At the GGA-PBEsol level, Bi2Cu4CoNi5 (space group Cm) shows an average of the 14 shortest interatomic distances from the Co site of 2.658 Å.